At the PET-OMAD-S (machine-learned potential) level, Mo4Sn3PbO16 (R3) shows a volume of 16.3 Å³/atom. According to HSE06, CdZn₃S₂Se₂ (R3m) has a volume of 22.9 Å³/atom. According to HSE06, Ti4In3 (P6/mmm) has a volume of 18.9 Å³/atom. According to PBEsol, GaSH (P6̄m2) has a volume of 11.8 Å³/atom. At the LDA level, antiperovskite Sc₃SnC shows a volume of 17.5 Å³/atom. At the SevenNet-0 (machine-learned potential) level, Sr₂GeO₄ (strontium orthogermanate) (Fddd) shows a volume of 16.6 Å³/atom. According to PET-OMat-S (machine-learned potential), Ta₃In (P4/mmm) has a volume of 19.0 Å³/atom. According to OFR2, In₇Pb₂ (P3̄1m) has a volume of 26.7 Å³/atom.